First-principles data

We ran HSE on Rb₅NaO₂Te [P4/mmm] and found that its calculated lowest direct band-gap energy E_dir is 1.630 eV.
We ran PBEsol+D3(BJ) on CsSrBiBr₆ [P312] and found that its mean electronic dielectric constant ε∞ is 3.057, its long-wavelength index of refraction (isotropic average) is 1.748 and its birefringence (ne − no) is -0.108.
When Na₂YBiO₄ [P2/m] is calculated with SevenNet-l3i5 (machine-learned potential), the enthalpy of formation is -2.05 eV per atom.
When RbCN [Pmmn] is calculated with optB88-vdW, the calculated lowest direct band-gap energy E_dir is 5.351 eV.
We ran r²SCAN on BaCaBiTaO₆ [R3] (remark: doubtful: two programs disagree under PBEsol) and found that its reciprocal of the direction-averaged inverse hole effective mass is 1.053 m0.
We ran GGA-PBEsol on InSb2O4Br [P4/mmm] and found that its transverse sound velocity vt of the polycrystalline aggregate is 2.514 km/s and its elastic-constant Debye temperature TD is 334.8 K.
When Ta₂VC₃ [P4/nmm] (at the lattice parameters of Ta₂NbC₃) is calculated with HSE, the calculated electronic band gap is 0.00 eV.
When TiNb₂CN₂ [Amm2] is calculated with HSE, the average DOS within approximately ±0.2 eV of the Fermi level is 0.550 states/eV per atom.